We ran r²SCAN on AcHf₂N₃ (011̄3) (P3̄m1) and found that its surface energy is 1.18 J/m2.